DFT-r2SCAN run on NaTl3Tc2O8 (C2/m) finished: mean atomic volume = 17.6 Å^3/atom
DFT-r2SCAN run on Cr2MnSi (Immm) finished: unscreened Drude plasma energy = 3.07 eV, minimum unscreened ħω_p over polarizations = 1.56 eV, first (lowest) plasmon energy = 21.90 eV, solar absorptance at zero transmittance = 44 %, daylight transmittance of a 10 nm film = 13 %, bandwidth of hyperbolic dispersion = 0.00 eV